DFT (r2SCAN) gives C on O's site next to Zr on Si's site in α-quartz SiO2 (P3221) (charge +2) (remark: such values missed their lab check) an O 1s XPS binding energy shift from the pristine host (initial-state approximation, one atom 1.8 Å away from the defect center) of 4.23 eV, an O 1s XPS binding energy shift from the pristine host (initial-state approximation, one atom 1.9 Å away from the defect center) of 1.63 eV, an O 1s XPS binding energy shift from the pristine host (initial-state approximation, one atom 2.1 Å away from the defect center) of 1.61 eV, a Si 2p XPS binding energy shift from the pristine host (initial-state approximation, one atom 2.6 Å away from the defect center) of 2.03 eV, an O 1s XPS binding energy shift from the pristine host (initial-state approximation, one atom 2.7 Å away from the defect center) of 2.85 eV and an O 1s XPS BE shift vs. pristine bulk in the initial-state approximation (single atom 3.4 Å from the defect centre, 4th highest in value of 4 environments at this distance) of 1.47 eV. DFT (r2SCAN) gives S incorporated on the O sublattice (S(O)) in monoclinic HfO₂ (P2₁/c) (charge 0, on the O site with 3 Hf at 2.04 to 2.14 Å) (remark: such values missed their lab check) an O 1s binding energy shift from the defect-free crystal in the initial-state approximation, for one atom 2.7 Å from the defect centre (lower value of 2 site types at this distance) of -0.15 eV, an initial-state O 1s core-level binding energy shift relative to the pristine crystal for an atom 2.7 Å from the defect center (higher value of 2 inequivalent site types at that distance) of -0.05 eV, an O 1s binding energy shift from the defect-free crystal in the initial-state approximation, for one atom 2.8 Å from the defect centre (lower value of 2 site types at this distance) of -0.18 eV, an initial-state O 1s core-level binding energy shift relative to the pristine crystal for an atom 2.8 Å from the defect center (higher value of 2 inequivalent site types at that distance) of -0.06 eV, an O 1s XPS binding energy shift from the pristine host (initial-state approximation, one atom 2.9 Å away from the defect center) of 0.03 eV and an O 1s BE(defective) − BE(pristine), initial state only, 2-atom mean for the lower-valued of 2 kinds of site at 3.0 Å from the defect centre of -0.08 eV. DFT (r2SCAN) predicts that the N-N pair (N(O)–N(O)) in hafnon (HfSiO₄) (charge 0) (remark: such values missed their lab check) has an O 1s XPS binding energy shift from the pristine host (initial-state approximation, one atom 2.9 Å away from the defect center) of -0.11 eV, an O 1s XPS binding energy shift from the pristine host (initial-state approximation, one atom 3.2 Å away from the defect center) of -0.19 eV, an O 1s binding energy shift from the defect-free crystal in the initial-state approximation, for one atom 3.3 Å from the defect centre (lower value of 2 site types at this distance) of -0.14 eV, an initial-state O 1s core-level binding energy shift relative to the pristine crystal for an atom 3.3 Å from the defect center (higher value of 2 inequivalent site types at that distance) of 0.24 eV, an O 1s XPS binding energy shift from the pristine host (initial-state approximation, one atom 3.4 Å away from the defect center) of 0.19 eV and an O 1s XPS binding energy shift from the pristine host (initial-state approximation, one atom 3.5 Å away from the defect center) of -0.03 eV. DFT (r2SCAN) gives Sr incorporated on the Hf sublattice (Sr(Hf)) in HfZrO₄ (Pc) (polar orthorhombic phase, Hf and Zr in alternate (001) planes, charge -2) (remark: such values missed their lab check) an O 1s binding energy shift from the defect-free crystal in the initial-state approximation, for one atom 2.3 Å from the defect centre (lower value of 2 site types at this distance) of -0.83 eV, an initial-state O 1s core-level binding energy shift relative to the pristine crystal for an atom 2.3 Å from the defect center (higher value of 2 inequivalent site types at that distance) of -0.70 eV, an O 1s binding energy shift from the defect-free crystal in the initial-state approximation, for one atom 2.4 Å from the defect centre (lower value of 2 site types at this distance) of -0.70 eV, an initial-state O 1s core-level binding energy shift relative to the pristine crystal for an atom 2.4 Å from the defect center (higher value of 2 inequivalent site types at that distance) of -0.64 eV, an initial-state O 1s core-level shift (CLS, binding-energy scale) from the perfect lattice for one atom in the shell 2.5 Å from the defect center, ranked 3rd of the shell's 3 site classes by decreasing value of -0.75 eV and an initial-state O 1s core-level binding energy shift relative to the pristine crystal for an atom 2.5 Å from the defect center (2nd highest value among 3 inequivalent site types at that distance) of -0.66 eV. DFT (r2SCAN) predicts that Ga on Zn's site next to Na on Zn's site in wurtzite ZnO (P63mc) (charge 0) (remark: such values missed their lab check) has an initial-state O 1s core-level binding energy shift relative to the pristine crystal for an atom 3.6 Å from the defect center (higher value of 2 inequivalent site types at that distance) of 0.03 eV. DFT (r2SCAN) gives the Zn-Nb pair (Zn(Sn)–Nb(Sn)) in rutile SnO₂ (charge -1) (remark: such values missed their lab check) an average change in oxygen 1s binding energy from its perfect-crystal value for 2 atoms 1.4 Å from the defect center (initial-state approximation) of -0.22 eV, an average change in oxygen 1s binding energy from its perfect-crystal value for 2 atoms 2.5 Å from the defect center (initial-state approximation) of -0.84 eV, an average change in oxygen 1s binding energy from its perfect-crystal value for 2 atoms 2.7 Å from the defect center (initial-state approximation) of -0.17 eV, an average change in oxygen 1s binding energy from its perfect-crystal value for 2 atoms 3.4 Å from the defect center (initial-state approximation) of -1.12 eV and an average change in oxygen 1s binding energy from its perfect-crystal value for 2 atoms 3.5 Å from the defect center (initial-state approximation) of -0.37 eV. DFT (r2SCAN) predicts that Ge incorporated on the Al sublattice (Ge(Al)) in corundum (Al₂O₃) (charge +1) (remark: such values missed their lab check) has an average change in oxygen 1s binding energy from its perfect-crystal value for 3 atoms 1.8 Å from the defect center (initial-state approximation) of 1.17 eV, an average change in oxygen 1s binding energy from its perfect-crystal value for 3 atoms 2.0 Å from the defect center (initial-state approximation) of 0.99 eV and an average change in oxygen 1s binding energy from its perfect-crystal value for 3 atoms 3.2 Å from the defect center (initial-state approximation) of 0.40 eV. DFT (r2SCAN) gives Mg incorporated on the Zr sublattice (Mg(Zr)) in monoclinic ZrO₂ (charge 0) (remark: such values missed their lab check) an O 1s XPS binding energy shift from the pristine host (initial-state approximation, one atom 2.4 Å away from the defect center) of -0.18 eV, an O 1s XPS binding energy shift from the pristine host (initial-state approximation, one atom 3.5 Å away from the defect center) of -0.07 eV, an O 1s XPS binding energy shift from the pristine host (initial-state approximation, one atom 3.6 Å away from the defect center) of 0.05 eV and an O 1s XPS binding energy shift from the pristine host (initial-state approximation, one atom 4.6 Å away from the defect center) of 0.19 eV. DFT (r2SCAN) gives the Sn-Li pair (Sn(In)–Li(Zn)) in InGaZnO₄ (P2/m) (Ga and Zn ordered in rows, charge 0, on the In site with 6 O at 2.17 to 2.23 Å) (remark: such values missed their lab check) an O 1s XPS binding energy shift from the pristine host (initial-state approximation, one atom 1.0 Å away from the defect center) of -0.03 eV, an O 1s XPS binding energy shift from the pristine host (initial-state approximation, one atom 2.1 Å away from the defect center) of -0.56 eV, an O 1s binding energy shift from the defect-free crystal in the initial-state approximation, for one atom 2.5 Å from the defect centre (lower value of 2 site types at this distance) of 0.33 eV, an initial-state O 1s core-level binding energy shift relative to the pristine crystal for an atom 2.5 Å from the defect center (higher value of 2 inequivalent site types at that distance) of 0.40 eV, an O 1s XPS binding energy shift from the pristine host (initial-state approximation, one atom 3.0 Å away from the defect center) of 0.35 eV and an O 1s BE(defective) − BE(pristine), initial state only, 2-atom mean for the lower-valued of 2 kinds of site at 3.1 Å from the defect centre of -0.56 eV. DFT (r2SCAN) predicts that Al on Ti's site in anatase TiO2 (I41/amd) (charge -1) (remark: such values missed their lab check) has an average change in oxygen 1s binding energy from its perfect-crystal value for 6 atoms 1.9 Å from the defect center (initial-state approximation) of -0.36 eV and an O 1s XPS binding energy shift from the pristine host (initial-state approximation, one atom 3.9 Å away from the defect center) of -0.07 eV. DFT (r2SCAN) predicts that Al on Ge's site next to a vacancy of O in rutile GeO2 (P42/mnm) (charge +1) (remark: such values missed their lab check) has an O 1s XPS binding energy shift from the pristine host (initial-state approximation, one atom 4.7 Å away from the defect center) of 0.80 eV. DFT (r2SCAN) gives the O-Al pair (Oᵢ–Al(Ga)) in monoclinic Ga₂O₃ (charge -2, on the Ga site with 6 O at 1.94 to 2.08 Å) (remark: such values missed their lab check) an O 1s XPS binding energy shift from the pristine host (initial-state approximation, one atom 3.1 Å away from the defect center) of -0.83 eV, an O 1s XPS binding energy shift from the pristine host (initial-state approximation, one atom 3.2 Å away from the defect center) of -1.05 eV, an O 1s XPS binding energy shift from the pristine host (initial-state approximation, one atom 3.4 Å away from the defect center) of -1.37 eV, an O 1s XPS binding energy shift from the pristine host (initial-state approximation, one atom 3.8 Å away from the defect center) of -0.90 eV, an O 1s XPS binding energy shift from the pristine host (initial-state approximation, one atom 3.9 Å away from the defect center) of -0.54 eV and an O 1s XPS binding energy shift from the pristine host (initial-state approximation, one atom 4.1 Å away from the defect center) of -1.14 eV. DFT (r2SCAN) gives Ti on Y's site in cubic Y2O3 (Ia-3) (charge +1, on the Y site with 6 O at 2.28 Å) (remark: such values missed their lab check) an average change in oxygen 1s binding energy from its perfect-crystal value for 6 atoms 2.0 Å from the defect center (initial-state approximation) of 0.61 eV. DFT (r2SCAN) predicts that the vacancy-N pair (V(O)–N(O)) in cubic Sc₂O₃ (Ia-3) (charge +1) (remark: such values missed their lab check) has an O 1s XPS binding energy shift from the pristine host (initial-state approximation, one atom 4.0 Å away from the defect center) of 0.10 eV, an O 1s XPS binding energy shift from the pristine host (initial-state approximation, one atom 4.1 Å away from the defect center) of 0.14 eV, an O 1s XPS binding energy shift from the pristine host (initial-state approximation, one atom 4.7 Å away from the defect center) of 0.54 eV, an O 1s XPS binding energy shift from the pristine host (initial-state approximation, one atom 4.8 Å away from the defect center) of 0.48 eV and an O 1s XPS binding energy shift from the pristine host (initial-state approximation, one atom 5.4 Å away from the defect center) of 0.47 eV. DFT (r2SCAN) predicts that Ge incorporated on the Al sublattice (Ge(Al)) in rhombohedral LaAlO₃ (R-3c) (charge +1) (remark: such values missed their lab check) has an average change in oxygen 1s binding energy from its perfect-crystal value for 6 atoms 1.9 Å from the defect center (initial-state approximation) of 0.64 eV. DFT (r2SCAN) gives the N-C pair (N(O)–C(O)) in c-In₂O₃ (charge +3) (remark: such values missed their lab check) an O 1s XPS binding energy shift from the pristine host (initial-state approximation, one atom 2.0 Å away from the defect center) of 1.08 eV, an O 1s XPS binding energy shift from the pristine host (initial-state approximation, one atom 2.1 Å away from the defect center) of 2.61 eV, an O 1s XPS binding energy shift from the pristine host (initial-state approximation, one atom 2.8 Å away from the defect center) of 1.25 eV, an O 1s XPS binding energy shift from the pristine host (initial-state approximation, one atom 3.1 Å away from the defect center) of 2.67 eV, an O 1s XPS binding energy shift from the pristine host (initial-state approximation, one atom 3.5 Å away from the defect center) of 1.22 eV and an O 1s XPS binding energy shift from the pristine host (initial-state approximation, one atom 3.8 Å away from the defect center) of 1.07 eV.